Q: What does r²SCAN give for NiAs-type SnPt (#194)?
A: The nearest-neighbour Pt–Pt distance is 2.74 Å and the nearest-neighbour Pt–Sn distance is 2.75 Å.

Q: What does r²SCAN give for tetragonal In2MgY (#123)?
A: The ε″ (interband, 0.5 eV) is 22, the ε″ (interband, 0.75 eV) is 21, the ε″ (interband, 1 eV) is 18, the ε″ (interband, 1.25 eV) is 21, the ε″ (interband, 1.5 eV) is 34 and the ε″ (interband, 2 eV) is 34.

Q: What does r²SCAN give for rhombohedral Sc8C3S4F (#166)?
A: The mean Sc Bader volume is 10.2 Å3, the mean C Bader volume is 18.4 Å3, the mean S Bader volume is 23.5 Å3 and the mean F Bader volume is 13.2 Å3.

Q: What does r²SCAN give for tetragonal FeHf5Sb2 (#140)?
A: The mean Hf Bader volume is 17.2 Å3, the mean Fe Bader volume is 19.6 Å3 and the mean Sb Bader volume is 29.2 Å3.

Task: estimate the r²SCAN result for Sc4Ni2CuGa (R-3m).
Answer: Cu quadrupolar coupling constant C_Q (absolute value) 0.462 MHz, Cu NQR frequency ν_NQR (highest line) 0.231 MHz, V_zz at the Ga nucleus -0.86 ×10²¹ V/m², Ga-site field-gradient asymmetry parameter 0.00, Ga quadrupolar coupling constant C_Q (absolute value) 3.57 MHz and Ga NQR frequency ν_NQR (highest line) 1.79 MHz

Q: What does r²SCAN give for orthorhombic calcium bismuth tantalate (#36)?
A: The ∂E_g/∂p is 7.5 meV/GPa, the computed change in band gap per unit volumetric strain is -0.61 eV, the computed dE_g^dir/d ln V is -0.65 eV and the bulk modulus B is 81.6 GPa.

Q: What does r²SCAN give for tetragonal AgIrCa2N (#123)?
A: The maximum ρλ over the transport axes is 35.7 ×10⁻¹⁶ Ω m².

Task: estimate the r²SCAN result for hexagonal Ga3CoHf3Ge2 (#189).
Answer: Co quadrupolar coupling constant C_Q (absolute value) 5.04 MHz, Co NQR frequency ν_NQR (highest line) 1.08 MHz, V_zz at the Ga nucleus -8.24 ×10²¹ V/m², Ga-site field-gradient asymmetry parameter 0.25, Ga quadrupolar coupling constant C_Q (absolute value) 34.1 MHz and Ga NQR frequency ν_NQR (highest line) 17.2 MHz

Q: What does r²SCAN give for monoclinic ZrCaNa2Si2O7F2 (#14)?
A: The formation energy is -3.3 eV/atom.

Q: What does r²SCAN+rVV10 give for monoclinic KYb(C2O4)2·4H2O (#15)?
A: The mean K Bader volume is 19.6 Å3, the mean Yb Bader volume is 11.8 Å3, the mean H Bader volume is 2.0 Å3, the mean C Bader volume is 5.3 Å3 and the mean O Bader volume is 17.1 Å3.

Task: estimate the r²SCAN result for tetragonal BiInPd6 (#123).
Answer: R(450 nm) 65 %, R(550 nm) 66 %, R(633 nm) 66 % and R(650 nm) 65 %

Q: What does r²SCAN + spin-orbit coupling give for tetragonal LuAgRb2F6 (#87)?
A: The spin splitting of the valence band is 0.00 meV, the valence-band spin-splitting coefficient α is 0.00 eV Å, the spin-orbit-induced spin splitting in the conduction band is 0.00 meV and the conduction-band spin-splitting constant α is 0.00 eV Å.

Task: estimate the r²SCAN result for monoclinic Zr3Sc2C4 (#12).
Answer: magnetization M 0.1 Bohr magnetons per atom

Q: What does r²SCAN give for TaNbMo6 (Amm2)?
A: The Ta 5d orbital occupancy per atom is 3.9, the occupied Ta 5d band center relative to the Fermi level is -2.42 eV, the Nb 4d orbital occupancy per atom is 4.2, the occupied Nb 4d band center relative to the Fermi level is -2.43 eV, the Mo 4d orbital occupancy per atom is 5.2 and the occupied Mo 4d band center relative to the Fermi level is -2.61 eV.

Q: What does r²SCAN+rVV10 give for monoclinic YPmK2S4 (#10)?
A: The m_e*[010] is 0.52 m_e, the effective electron mass in the a direction is 0.56 m_e and the effective electron mass along c* is 0.76 m_e.

Task: estimate the r²SCAN+U result for trigonal PuNiCeO6 (#163).
Answer: largest sphere-integrated spin magnetic moment 2.15 Bohr magnetons

Task: estimate the r²SCAN+U result for cubic FeCaSrBaO6 (#216).
Answer: real part ε_1 of the complex permittivity for 633 nm light 6.1 and imaginary part of the dielectric constant at a wavelength of 633 nm 0.05

Q: What does r²SCAN give for orthorhombic Zn5Ag4La2 (#69)?
A: The ε″ (interband, 3 eV) is 8.7 and the ε″ (interband, 5 eV) is 5.7.

Task: estimate the r²SCAN result for cubic RuCoNbSc (#216).
Answer: ω_p 3.16 eV, root mean square (RMS) electron velocity on the Fermi surface 4.01 ×10⁵ m/s, electrical resistivity times electron MFP 21.0 ×10⁻¹⁶ Ω m² and current spin polarization 54 %

Q: What does r²SCAN give for tetragonal ZnZrHf2 (#123)?
A: The nearest-neighbour Hf–Zn distance is 2.88 Å and the nearest-neighbour Hf–Zr distance is 3.15 Å.

Q: What does r²SCAN give for tetragonal In11Mg (#123)?
A: The absorption cross section per unit volume of a small sphere in water from 400 to 700 nm is 3.4 μm²/μm³ and the absorption cross section per unit volume of a small sphere in water from 700 to 1350 nm is 0.96 μm²/μm³.

Task: estimate the r²SCAN result for tetragonal Rh3RuLa2P4 (#115).
Answer: computed VBM–CBM gap 0.0 eV

Q: What does r²SCAN+rVV10 shifted to the HSE06 gap give for trigonal LuTeI (#156)?
A: The long-wavelength index of refraction is 2.47, the clamped-ion dielectric permittivity ε(∞) is 6.09, the RI at 589 nm is 2.67, the long-wavelength Δn is 0.163, the birefringence Δn at 589 nm is 0.252 and the direct-transition absorption onset at α = 1 × 10⁴ cm⁻¹ is 3.29 eV.

Q: What does r²SCAN give for rhombohedral ZrSc2YN4 (#160)?
A: The bulk modulus is 211 GPa.

Task: estimate the r²SCAN result for Au4GaSnSb2 (I4/mmm).
Answer: ε″ (interband, 0.5 eV) 142, ε″ (interband, 0.75 eV) 49, ε″ (interband, 1 eV) 30, ε″ (interband, 1.25 eV) 29, ε″ (interband, 1.5 eV) 26 and ε″ (interband, 2 eV) 24

Q: What does r²SCAN+rVV10 give for hexagonal AuCa6Sb2 (#189)?
A: The Au 5d orbital occupancy per atom is 9.8, the occupied Au 5d band center relative to the Fermi level is -4.46 eV, the Sb 5s orbital occupancy per atom is 1.8, the occupied Sb 5s band center relative to the Fermi level is -9.36 eV, the Sb 5p orbital occupancy per atom is 5.0 and the occupied Sb 5p band center relative to the Fermi level is -2.53 eV.

Task: estimate the r²SCAN result for monoclinic CoCrY2Si2C (#8).
Answer: volume magnetization μ_0M 0.12 T and P(E_F) 27 %

Q: What does r²SCAN give for rhombohedral Mn4CaS8 (#166)?
A: The Mn 3d orbital occupancy per atom is 5.2, the occupied Mn 3d band center relative to the Fermi level is -3.87 eV, the S 3p orbital occupancy per atom is 4.8 and the occupied S 3p band center relative to the Fermi level is -3.62 eV.

Q: What does r²SCAN give for rhombohedral Co3Ti2Ge2 (#160)?
A: The volume magnetization μ_0M is 0.13 T and the P(E_F) is 100 %.

Task: estimate the r²SCAN+rVV10 result for Rb2PtPo2 (Immm).
Answer: energy above the convex hull 0.0 meV atom⁻¹, atomization energy per atom 3.28 eV/atom, ρ_calc 7.12 g/cm^3 and E_form (SOC) -0.653 eV/atom

Q: What does r²SCAN give for Ba2SmCu3O6 (P4/mmm)?
A: The total mag. moment w/o 4f contribution is 0.00 μB per formula unit.

Q: What does r²SCAN+rVV10 give for orthorhombic tellurium tetrafluoride (#19)?
A: The bulk modulus is 20 GPa.